HSE06 hybrid DFT gives Cs2Pb2Te2Se (#12) a calculated band gap of 1.01 eV.
HSE06 hybrid DFT predicts that SnVS3 (#62) has a calculated band gap of 0.00 eV.